Computed values

Within PET-MAD-S 1.6 (machine-learned potential), CSe<sub>2</sub> (carbon diselenide) (#60) (4 GPa) (remark: doubtful: it includes the strain energy of another functional's geometry) is found to have a H − H(P42/mnm) of -19.70 meV atom⁻¹.